compound & symmetry & theory & energy at which optical absorption first reaches 10 per micrometre [eV] & reflectance at 589 nm [%] & index of refraction n for 589 nm light & absorption index k at 589 nm & index of refraction n for 193 nm light & absorption index k at 193 nm \\
\hline
ZrPbAl$_{2}$O$_{6}$ & R3 & QSGW & 5.909 & 11.86 & 2.051 & 0.000 & 2.408 & 0.345 \\
Ag$_{2}$LiCl$_{3}$ & Fmmm & HSE06 & 4.941 & 10.45 & 1.956 & 0.000 & 2.235 & 0.935 \\
YO$_{2}$ & C2/m & PBEsol & 4.630 & 13.03 & 2.130 & 0.000 & 2.577 & 0.675 \\
Cu$_{2}$BeGeS$_{4}$ & I$\bar{4}$ & evGW@r2SCAN & 2.993 & 22.76 & 2.825 & 0.000 & 2.884 & 1.448 \\